Computed values

Calculations on the reaction Si2H6* → 2 SiH3* on Si-terminated tetragonal WSi2(112) precovered with 9.6 CO per nm² (1.24 nm² surface supercell) with rev-vdW-DF2 (remark: the layer has a lower arrangement that the search missed; the saddle has no imaginary mode on a rigid slab; the surface itself rearranges; counts from the reactant's rearranged layer; the top may be too high, as its layer is in a higher form than the reactant's; the search may have missed a lower arrangement of the layer; may include a further rebuilding of the surface; the layer is metastable; DFT didn't follow the whole path) yield a TS bond distance of the cleaving Si–Si bond of 3.23 angstrom, a net Bader charge of the adsorbate at the transition state of 0.16 e and a change in forward activation energy on including zero-point energy of 0.03 eV.